When TaCs3Se2Po2 (Fmm2, #42) is calculated with PET-MAD-S 1.6 (machine-learned potential), the Hill shear modulus is 4.49 GPa, the VRH-averaged elastic modulus E is 12.09 GPa, the VRH Poisson's ratio is 0.344, the polycrystalline P-wave velocity is 1.900 km/s, the speed of sound (shear waves, polycrystal) is 0.925 km/s and the Debye temperature from elastic wave velocities is 86.58 K.
When AlFe2Si2 (P-3m1, #164) is calculated with r²SCAN, the lowest q = 0 optical phonon frequency ν_opt (minus sign if imaginary) is 164.9 1/cm.